DFT results

Ca₂MnRuO₆ (space group P2₁/c, no. 14) by r²SCAN+U => highest magnetic moment on any atom 3.18 μB, magnetic polarization J 0.10 T, magnitude of the spin polarisation P at the Fermi energy 100 %, min(E_non-FM) − E_FM -125 meV per magnetic atom
Y₃Fe₂AlSi₂ (space group Cmcm, no. 63) by DFT-r2SCAN => highest magnetic moment on any atom 2.51 μB, magnetic polarization J 0.00 T, magnitude of the spin polarisation P at the Fermi energy 0.0 %, min(E_non-FM) − E_FM -48 meV per magnetic atom
AgMnF₅ (space group C2/c, no. 15) by r²SCAN+U => highest magnetic moment on any atom 2.93 μB, magnetic polarization J 0.35 T, magnitude of the spin polarisation P at the Fermi energy 100 %, min(E_non-FM) − E_FM 27 meV per magnetic atom
La₂MgRu₃ (space group P6₃/mmc, no. 194) by DFT-r2SCAN (remark: the magnetic order is undecided) => highest magnetic moment on any atom 0.85 μB, magnetic polarization J 0.00 T, magnitude of the spin polarisation P at the Fermi energy 0.0 %, min(E_non-FM) − E_FM -3 meV per magnetic atom
Rb₂AgFeF₆ (space group Fm3̄m, no. 225) by DFT-HSE06 => highest magnetic moment on any atom 4.11 μB, magnetic polarization J 0.00 T, min(E_non-FM) − E_FM -3 meV per magnetic atom
CeBr₃ (space group P6₃/m, no. 176) by r²SCAN+U (remark: the magnetic order is undecided) => highest magnetic moment on any atom 1.00 μB, magnetic polarization J 0.09 T, min(E_non-FM) − E_FM 0.0 meV per magnetic atom
SrGeOsO₅ (space group C2/c, no. 15) by DFT-r2SCAN => highest magnetic moment on any atom 0.61 μB, magnetic polarization J 0.00 T, min(E_non-FM) − E_FM -96 meV per magnetic atom
Heusler Ni₂MnSn (space group Fm3̄m, no. 225) by DFT-r2SCAN => highest magnetic moment on any atom 3.84 μB, magnetic polarization J 0.95 T, magnitude of the spin polarisation P at the Fermi energy 22 %, min(E_non-FM) − E_FM 83 meV per magnetic atom [measured: saturation magnetisation 0.754 T (full Heusler, approximate value)]
HfNi₄Pt (space group F4̄3m, no. 216) by DFT-r2SCAN => highest magnetic moment on any atom 0.36 μB, magnetic polarization J 0.20 T, magnitude of the spin polarisation P at the Fermi energy 44 %, min(E_non-FM) − E_FM 8 meV per magnetic atom
CsMnCl3 (space group R-3m) by r²SCAN+U+rVV10 => highest magnetic moment on any atom 4.47 μB, magnetic polarization J 0.00 T, min(E_non-FM) − E_FM -29 meV per magnetic atom
BaOsO₃ (space group Pm3̄m, no. 221) by DFT-r2SCAN => highest magnetic moment on any atom 0.88 μB, magnitude of the spin polarisation P at the Fermi energy 28 %
VSbO₄ (space group I4₁md, no. 109) by DFT-r2SCAN => highest magnetic moment on any atom 1.51 μB, magnetic polarization J 0.35 T, min(E_non-FM) − E_FM 2 meV per magnetic atom
Tl3MnBr5 (space group C2/c) by r²SCAN+rVV10 => highest magnetic moment on any atom 4.50 μB, magnetic polarization J 0.00 T, min(E_non-FM) − E_FM -10 meV per magnetic atom
Cu2(CO3)Br2 (space group C2) by DFT-HSE06 => highest magnetic moment on any atom 0.69 μB, magnetic polarization J 0.00 T
Sc7As3 (space group P63mc) by DFT-PBE => highest magnetic moment on any atom 0.10 μB, magnetic polarization J 0.04 T, magnitude of the spin polarisation P at the Fermi energy 20 %, min(E_non-FM) − E_FM 3 meV per magnetic atom
MoOCl₃ (space group P2₁/c, no. 14) by r²SCAN+rVV10 => highest magnetic moment on any atom 0.36 μB, magnetic polarization J 0.00 T, min(E_non-FM) − E_FM -1 meV per magnetic atom